Computed values

amorphous phase of In-Ga-Zn-O with 2:3:1 cation stoichiometry, O atom (bonded to 2 In and 1 Ga; 3.27 Å from the defect) at an O vacancy holding one H (charge -1; as H on metal; the missing O was bonded to 1 In, 2 Ga and 1 Zn; nearest metals In at 1.6 Å, Ga at 2.0 Å, Ga at 2.1 Å, Zn at 2.7 Å and Ga at 3.5 Å) / r2SCAN (remark: such values missed their lab check; a learned potential made the glass; it may ionize in a larger cell; metals trap two of the electrons, and in HSE06 such forms are almost never as stable as charge +1) / oxygen-17 quadrupolar coupling C_Q 4.49 MHz / electric field gradient asymmetry parameter 0.54